First-principles data

Task: estimate the r²SCAN result for a neutral Mn-on-In antisite (site 1 of 2) in monoclinic MnIn₂S₂Se₂ in C2 (35-atom cell).
Answer: mean outward shift of the defect site's first shell of neighbours -0.098 Å and largest shift of a host atom 0.121 Å

Task: estimate the r²SCAN result for a neutral missing Au atom (next to 5 Au, 1 Ca and 4 Pt) in monoclinic CaPt₄Au₈ in C2/m (26-atom cell).
Answer: mean outward shift of the defect site's first shell of neighbours -0.090 Å and largest shift of a host atom 0.549 Å

Task: estimate the r²SCAN+D3(BJ) result for a neutral missing S atom (site 1 of 8) in trigonal TiSn₃S₈ in P3m1 (48-atom cell).
Answer: mean outward shift of the defect site's first shell of neighbours 0.300 Å and largest shift of a host atom 0.303 Å

Q: What does r²SCAN give for a neutral Bi-on-Sb antisite (site 1 of 2) in Y6As2Sb3Bi in P-1 (36-atom cell)?
A: The mean outward shift of the defect site's first shell of neighbours is 0.027 Å and the largest shift of a host atom is 0.030 Å.

Task: estimate the r²SCAN result for a neutral Co vacancy (site 1 of 2) in RuCo3Si8 in Fmmm (24-atom cell).
Answer: mean outward shift of the defect site's first shell of neighbours -0.034 Å and largest shift of a host atom 0.200 Å

Task: estimate the r²SCAN result for a neutral missing Ga atom (12-fold site) in tetragonal ScRhGa₅ in P4/mmm (28-atom cell).
Answer: mean outward shift of the defect site's first shell of neighbours -0.033 Å and largest shift of a host atom 0.086 Å

Q: What does r²SCAN give for a neutral Ga-on-Al antisite in rhombohedral GaAlSe₃ in R3c (30-atom cell)?
A: The mean outward shift of the defect site's first shell of neighbours is 0.030 Å and the largest shift of a host atom is 0.057 Å.

Task: estimate the r²SCAN result for a neutral missing Nb atom (site 1 of 3) in monoclinic Nb₃Mo₅CN₇ in Pm (32-atom cell).
Answer: mean outward shift of the defect site's first shell of neighbours 0.010 Å and largest shift of a host atom 0.132 Å

Task: estimate the r²SCAN result for a neutral Al-on-Sr antisite in tetragonal Sr₂Pt₃NiAl₄ in P4̄m2 (30-atom cell).
Answer: mean outward shift of the defect site's first shell of neighbours -0.043 Å and largest shift of a host atom 0.158 Å

Task: estimate the r²SCAN result for a neutral In-on-Zr antisite in tetragonal ZrInAl₂ in I4̄m2 (36-atom cell).
Answer: mean outward shift of the defect site's first shell of neighbours 0.044 Å and largest shift of a host atom 0.067 Å

Task: estimate the r²SCAN result for a neutral missing Nb atom (site 3 of 3) in monoclinic Hf₅Nb₃CN₇ in Pm (32-atom cell).
Answer: mean outward shift of the defect site's first shell of neighbours 0.091 Å and largest shift of a host atom 0.251 Å

Task: estimate the r²SCAN result for a neutral missing Pb atom (next to 6 S) in rhombohedral Pb₇S₆Se in R3̄ (28-atom cell).
Answer: mean outward shift of the defect site's first shell of neighbours 0.159 Å and largest shift of a host atom 0.182 Å

Q: What does r²SCAN give for a neutral missing Sr atom in cubic ordered Ba₀.₅Sr₀.₅Mg₂ in F4̄3m (24-atom cell)?
A: The mean outward shift of the defect site's first shell of neighbours is 0.014 Å and the largest shift of a host atom is 0.225 Å.

Task: estimate the r²SCAN result for a neutral missing Ru atom (site 2 of 3) in triclinic Ta₂Ru₅Al₃ in P1̄ (30-atom cell).
Answer: mean outward shift of the defect site's first shell of neighbours -0.054 Å and largest shift of a host atom 0.069 Å

Task: estimate the r²SCAN result for a neutral Co vacancy in RuCo2PtAl4 in R-3m (32-atom cell).
Answer: mean outward shift of the defect site's first shell of neighbours -0.055 Å and largest shift of a host atom 0.076 Å

Q: What does r²SCAN give for a neutral Ga vacancy in VMnCo4Ga2 in R-3m (32-atom cell) (remark: doubtful)?
A: The mean outward shift of the defect site's first shell of neighbours is -0.062 Å and the largest shift of a host atom is 0.078 Å.

Q: What does r²SCAN give for a neutral missing P atom (site 5 of 5) in monoclinic In₄Ga₂P₅As in Cm (36-atom cell)?
A: The mean outward shift of the defect site's first shell of neighbours is -0.097 Å and the largest shift of a host atom is 0.914 Å.

Q: What does r²SCAN give for a neutral missing Ta atom in tetragonal TaWCr₂ in P4/mmm (32-atom cell)?
A: The mean outward shift of the defect site's first shell of neighbours is -0.042 Å and the largest shift of a host atom is 0.043 Å.

Task: estimate the r²SCAN result for a neutral Rh-on-Zr antisite in cubic MgZrRhNi in F4̄3m (32-atom cell).
Answer: mean outward shift of the defect site's first shell of neighbours -0.035 Å and largest shift of a host atom 0.083 Å

Task: estimate the r²SCAN result for a neutral Au-on-Ag antisite in orthorhombic Au₃Ag in Pmm2 (32-atom cell).
Answer: mean outward shift of the defect site's first shell of neighbours 0.004 Å and largest shift of a host atom 0.011 Å

Q: What does HSE06 give for a neutral missing P atom in orthorhombic B₃N₂P in C222 (72-atom cell)?
A: The mean outward shift of the defect site's first shell of neighbours is -0.126 Å and the largest shift of a host atom is 0.182 Å.

Q: What does r²SCAN give for a neutral Pd vacancy (next to 9 Pd and 3 Pt) in Pt2Pd5 in C2/m (28-atom cell)?
A: The mean outward shift of the defect site's first shell of neighbours is -0.050 Å and the largest shift of a host atom is 0.088 Å.

Task: estimate the PBEsol result for a neutral Pd-on-Ag antisite (6-fold site) in monoclinic Ba₃Pd₂Ag₇ in C2/m (36-atom cell).
Answer: mean outward shift of the defect site's first shell of neighbours -0.011 Å and largest shift of a host atom 0.048 Å

Q: What does r²SCAN give for a neutral missing Sn atom in tetragonal Zn₂SnSe₄ in P4̄2m (28-atom cell)?
A: The mean outward shift of the defect site's first shell of neighbours is -0.690 Å and the largest shift of a host atom is 0.985 Å.

Task: estimate the PBEsol result for a neutral missing Au atom in orthorhombic BaGdAuSe₃ in Cmcm (36-atom cell).
Answer: mean outward shift of the defect site's first shell of neighbours -0.080 Å and largest shift of a host atom 0.097 Å

Q: What does PBEsol give for a neutral missing Te atom (site 1 of 3) in monoclinic ordered GeSe₀.₂₅Te₀.₇₅ in Cm (32-atom cell)?
A: The mean outward shift of the defect site's first shell of neighbours is -0.261 Å and the largest shift of a host atom is 0.704 Å.

Q: What does r²SCAN give for a neutral Cu vacancy (site 2 of 2) in Pt2Cu3 in C2/m (30-atom cell)?
A: The mean outward shift of the defect site's first shell of neighbours is -0.023 Å and the largest shift of a host atom is 0.040 Å.

Q: What does r²SCAN give for a neutral Pt-on-Ag antisite in tetragonal HfPt₆Ag in P4/mmm (32-atom cell)?
A: The mean outward shift of the defect site's first shell of neighbours is -0.024 Å and the largest shift of a host atom is 0.053 Å.

Task: estimate the r²SCAN result for a neutral missing Y atom in hexagonal Y₂CuGeBi in P6₃/mmc (30-atom cell).
Answer: mean outward shift of the defect site's first shell of neighbours -0.096 Å and largest shift of a host atom 0.194 Å

Q: What does r²SCAN give for a neutral P vacancy in Ca2MgPAs in Cmc21 (30-atom cell)?
A: The mean outward shift of the defect site's first shell of neighbours is 0.002 Å and the largest shift of a host atom is 0.140 Å.

Task: estimate the r²SCAN result for a neutral missing Sc atom (12-fold site) in tetragonal Sc₄PtIn₃ in P4/mmm (32-atom cell).
Answer: mean outward shift of the defect site's first shell of neighbours -0.038 Å and largest shift of a host atom 0.063 Å

Task: estimate the r²SCAN result for a neutral Au vacancy (next to 8 Al and 3 Au) in CoAu3Al6 in P3m1 (40-atom cell).
Answer: mean outward shift of the defect site's first shell of neighbours -0.115 Å and largest shift of a host atom 0.274 Å